First-principles data

| crystal | space group | method | formation energy per atom [eV atom⁻¹] |
|---|---|---|---|
| Zr3Os4Al intermetallic | R-3m, no. 166 | r2SCAN | -0.57 |